* SnGeSe2 (space group P21/m), sheet, 2 layers: GLLB-SC hole effective mass (harmonic mean over directions) 0.331 m_e
* CoMn (space group #123): MEAM (force field) (remark: doubtful: the cell and its end members may not have kept one structure) ΔE_mix vs. Fm-3m Mn and Fm-3m Co -95.20 meV atom⁻¹
* cesium hexafluorogermanate(110) slab (space group #225), slab thickness = 9.7 Å: PBEsol calculated energy band gap 5.94 eV
* MnP-type palladium monogermanide(010) slab, slab thickness = 3.6 Å: PBE work function Φ 4.75 eV
* D022 titanium trialuminide (space group #139): r2SCAN DOS within ~0.2 eV of E_F 0.405 states/eV per atom, average Fermi velocity 4.998 10⁵ m/s
* aluminum arsenide, film, in (10-10) orientation,, ca. 14 Å thick: PBEsol conduction band minimum below the vacuum level 3.96 eV
* ordered Ga0.6Al0.4As (space group #160), neutral V_As defect (site 3 of 5), pure-element reservoirs, 40-atom supercell: PBEsol+D3(BJ) (remark: doubtful: it includes the strain energy of another functional's geometry) E_form 3.45 eV
* Al2CaSi2 (space group #164), Ga_Al defect, 8.33% Ga doping: PBEsol lattice constant a 4.130 Å, c 6.979 Å, average distance from the impurity site to the 4 nearest atoms 2.517 Å, relative change in volume per atom -0.106 %
* InLuNiZn (space group #216): AM05 (remark: doubtful) DOS within ~0.4 eV of E_F 0.424 states/eV per atom
* R8 germanium (space group #148), Ga_Ge defect (site 1 of 2), substituted fraction x = 1/32: optB86b-vdW (remark: doubtful: it includes the strain energy of another functional's geometry) substitution energy 0.06 eV
* HfZr2CN2 (space group P3m1), neutral Hf vacancy, 24-atom cell, from the pure elements: r2SCAN (remark: doubtful) E_form 5.10 eV
* Ba3O7Zr2 (space group #139), As_O defect (site 2 of 3), 7.14% As doping: PBE calculated width of the largest electronic gap close to E_F 1.264 eV, calculated energy gap between occupied and unoccupied states 0.000 eV
* ordered Ge0.4Si0.6(110) slab (space group #12), hydrogen-terminated film, 7.7 Å thick: HSE06 conduction band minimum below the vacuum level 3.09 eV
* ordered Sn0.5Ge0.5(100) slab (space group #51), hydrogen-terminated film, 10.8 Å thick: PET-OMAD-S (machine-learned potential) surface formation energy with respect to the bulk and H2 molecules 0.341 J/m²
* AlGaP3Tl(010) slab (space group #44), slab thickness = 4.0 Å: LDA calculated energy band gap 1.35 eV
* Hf2Se6Zr (space group #148), two-dimensional crystal, 2 layers thick: LDA ionization potential (IP) 5.69 eV
* ordered Ga0.5Al0.5P (space group #160), Hg_Al defect (site 2 of 2), substituted fraction x = 1/8: PBEsol (remark: doubtful: the moment doesn't fit the electron count, so bands are partly filled on this k-mesh) net spin magnetic moment per cell 0.530 μB, largest single-site spin moment (m_max) 0.057 μB
* B20 ruthenium monosilicide: LAK (remark: doubtful: it includes the strain energy of another functional's geometry) E_f -0.62 eV/atom; vs lab value: RuSi (phase not stated): formation enthalpy = -84.5 kJ/mol (298 K)
* CN2Ta3(010) slab (space group #38), slab thickness = 4.6 Å: PBE surface energy per unit area 3.15 J/m²
* Na2NbO6Ta (space group #146): PBE CBM effective mass 0.73 m_e
* titania (space group #62), Nb_Ti defect, substituted fraction x = 1/8: PBEsol lattice constant a 6.020 Å, b lattice parameter 3.806 Å, c 8.871 Å, average distance from the impurity site to the 5 nearest atoms 1.923 Å, relative change in volume per atom 2.717 %
* Ga4Se3S (space group P3m1), neutral S-on-Se antisite (site 2 of 3), 32-atom cell, from the pure elements: LDA (remark: doubtful: it includes the strain energy of another functional's geometry) E_form -0.30 eV
* magnesium manganite (space group #88), N_O defect, 12.5% N doping: PBEsol (remark: not the ground state) net spin magnetic moment per cell 11.03 μB, largest single-site spin moment (m_max) 3.448 μB
* AlAsK2NaP (space group #46): PET-OMat-S (machine-learned potential) speed of sound (shear waves, polycrystal) 2.510 km/s, Debye characteristic temperature from elastic data 275.7 K
* CdSSeZn (space group #8), neutral Se_Cd defect (site 1 of 3), pure-element reservoirs, 36-atom supercell: PET-OMAD-S (machine-learned potential) E_form 2.80 eV
* niobium mononitride, film, in (10-10) orientation,, ca. 8 Å thick: PBEsol calculated energy band gap 0.00 eV
* matlockite-type BaFI(100) slab (space group #129), slab thickness = 11.5 Å: PBEsol ionization potential (IP) 5.15 eV
* wurtzite zinc sulphide(10-10) slab (space group #186), slab thickness = 10.0 Å: PBEsol conduction band minimum below the vacuum level 3.90 eV; vs lab value: ZnS (cubic, F-43m): electron affinity = 3.9 eV (298 K)
* white tin (tin), (100) surface plane, slab thickness = 14.8 Å: PBE surface energy per unit area 0.42 J/m²; vs lab value: Sn (I41/amd): mean surface energy = 0.69 J/m²
* Pb4Pt(001) slab (space group #68), slab thickness = 10.0 Å: optB88-vdW DOS within ~0.2 eV of E_F 0.666 states/eV per atom
* AsB3N2(100) slab (space group #12), slab thickness = 10.8 Å: LDA DOS within ~0.2 eV of E_F 0.112 states/eV per atom
* wurtzite gallium(III) nitride(10-10) slab, slab thickness = 13.9 Å: PBE ionization potential (IP) 5.68 eV; vs lab value: GaN (P63mc): ionisation energy = 7.5 eV (p-type; sum of electron affinity and band gap)